compound & space group & method & remark & B/G ratio & compressional wave velocity [km/s] & S-wave velocity V$_S$ [km/s] & mean sound velocity v$_m$ [km/s] & Debye characteristic temperature [K] & minimum lattice thermal conductivity κ$_{min}$ [W/(m K)] \\
\hline
BiTi$_8$Sb$_2$ & C2/m & r²SCAN & metallic, and in good metals electrons carry most of the heat & 2.20 & 4.93 & 2.63 & 2.93 & 328 & 0.80 \\
cubic W$_2$HfO$_8$ & - & r²SCAN & - & 2.98 & 5.06 & 2.43 & 2.74 & 314 & 0.82 \\
CdBa & Pm$\bar{3}$m & r²SCAN & metallic, and in good metals electrons carry most of the heat & 1.64 & 2.71 & 1.57 & 1.75 & 155 & 0.29 \\
Ag3BeF5 & I4/mcm, tetragonal & r²SCAN & - & 5.04 & 3.79 & 1.50 & 1.70 & 218 & 0.70 \\
Cs$_2$Ca$_3$S$_4$O$_{16}$ & P2$_1$/c & r²SCAN & - & 1.55 & 4.39 & 2.58 & 2.86 & 337 & 0.83 \\
RhNb$_7$ & R$\bar{3}$m & r²SCAN & metallic, and in good metals electrons carry most of the heat & 2.97 & 5.53 & 2.67 & 3.00 & 345 & 0.90 \\
Pd$_2$CuTe$_4$ & C2/m & r²SCAN & metallic, and in good metals electrons carry most of the heat & 3.09 & 3.55 & 1.69 & 1.90 & 199 & 0.48 \\
PdNiLaSi$_2$ & I$\bar{4}$m2 & r²SCAN & metallic, and in good metals electrons carry most of the heat & 2.09 & 5.49 & 2.97 & 3.32 & 381 & 0.95 \\
Co$_2$Na$_7$RbO$_6$ & C2/m & r2SCAN+U & - & 2.31 & 5.12 & 2.68 & 3.00 & 357 & 0.93 \\
VYO$_4$ & Cmcm & r²SCAN & - & 1.98 & 5.63 & 3.09 & 3.45 & 417 & 1.1 \\
Ru$_3$Sc$_3$SiSb$_2$ & P$\bar{6}$2m & r²SCAN & metallic, and in good metals electrons carry most of the heat & 1.96 & 5.69 & 3.14 & 3.49 & 400 & 0.98 \\
Ba$_7$AlB$_6$O$_{18}$ & R$\bar{3}$ & r²SCAN & metallic, and in good metals electrons carry most of the heat & 2.54 & 4.70 & 2.39 & 2.68 & 326 & 0.88 \\
Ir$_5$Ni & Cm & r²SCAN & metallic, and in good metals electrons carry most of the heat & 2.39 & 5.05 & 2.62 & 2.93 & 364 & 1.0 \\
CrMn$_3$Se$_6$ & R3 & r²SCAN & metallic, and in good metals electrons carry most of the heat & 2.57 & 4.48 & 2.27 & 2.54 & 275 & 0.66 \\
Ir$_2$NbTiLa & I$\bar{4}$m2 & r²SCAN & metallic, and in good metals electrons carry most of the heat & 3.25 & 4.48 & 2.09 & 2.35 & 255 & 0.64 \\
LiZnPO4 & R3 & r²SCAN & - & 2.71 & 6.16 & 3.07 & 3.44 & 452 & 1.3 \\
AuLa$_2$As & Cmcm & r2SCAN+rVV10 & metallic, and in good metals electrons carry most of the heat & 2.78 & 3.55 & 1.75 & 1.97 & 191 & 0.42 \\
PdK$_4$P$_2$S$_8$ & P$\bar{1}$ & r2SCAN+rVV10 & - & 2.02 & 3.61 & 1.97 & 2.20 & 223 & 0.49 \\
Sc2MnZn & P4/mmm & r²SCAN & metallic, and in good metals electrons carry most of the heat & 1.84 & 5.16 & 2.90 & 3.22 & 360 & 0.86 \\
Al$_3$Cu$_2$Sr & Cmcm & r²SCAN & metallic, and in good metals electrons carry most of the heat & 1.42 & 5.79 & 3.49 & 3.86 & 436 & 1.0 \\
Pt$_9$FeTi$_2$ & P4/mmm & r²SCAN & metallic, and in good metals electrons carry most of the heat & 2.30 & 4.77 & 2.50 & 2.80 & 338 & 0.90 \\
InTaRh$_2$ & P4/mmm & r²SCAN & metallic, and in good metals electrons carry most of the heat & 2.54 & 4.81 & 2.44 & 2.74 & 323 & 0.85 \\
SnRhBa & P2$_1$3 & r²SCAN & metallic, and in good metals electrons carry most of the heat & 5.87 & 3.04 & 1.13 & 1.29 & 123 & 0.31 \\
RbPb & I41/acd & r²SCAN & - & 1.67 & 1.95 & 1.13 & 1.25 & 105 & 0.19 \\
Mg$_7$CuO$_8$ & P4/mmm & r²SCAN & - & 1.40 & 9.10 & 5.51 & 6.09 & 863 & 2.5 \\
TaBSe & R$\bar{3}$m & r2SCAN+rVV10 & metallic, and in good metals electrons carry most of the heat & 1.50 & 3.87 & 2.30 & 2.55 & 307 & 0.77 \\
SnGa$_2$Ca$_2$ & Cmmm & r²SCAN & metallic, and in good metals electrons carry most of the heat & 1.53 & 4.20 & 2.48 & 2.75 & 284 & 0.62 \\
CdMg$_3$Te$_4$ & P$\bar{4}$3m & r2SCAN+rVV10 & - & 3.00 & 3.65 & 1.75 & 1.97 & 182 & 0.38 \\
Ir$_2$RuY$_4$ & R$\bar{3}$m & r²SCAN & metallic, and in good metals electrons carry most of the heat & 2.68 & 4.19 & 2.09 & 2.35 & 248 & 0.59 \\
CoCaP$_4$O$_{12}$ & C2/c & r2SCAN+U & - & 1.74 & 5.63 & 3.22 & 3.57 & 454 & 1.2 \\
Ti4Mo3Ni & Pmmm & r²SCAN & metallic, and in good metals electrons carry most of the heat & 4.22 & 5.62 & 2.38 & 2.69 & 324 & 0.95 \\
Sr2AgIn6 & P-3m1 & r²SCAN & metallic, and in good metals electrons carry most of the heat & 2.68 & 3.18 & 1.59 & 1.78 & 176 & 0.39 \\